Computed values

DFT (LDA) gives Fe3CoMn3 [Cm, No. 8] (remark: doubtful) an average DOS within approximately ±0.2 eV of the Fermi level of 1.514 states/eV per atom.